Simulation summary

V36C23S (Pmm2), no spin by DFT-r2SCAN → atomic volume 9.8 Å³/atom
silver scandium sulfide AgScS2 (R3m, #160) by r2SCAN+rVV10 → atomic volume 20.6 Å³/atom
Hf3Zn3C (Fd-3m) by DFT-r2SCAN → atomic volume 15.5 Å³/atom
AuZnGa intermetallic (F-43m, #216) by DFT-r2SCAN → atomic volume 18.4 Å³/atom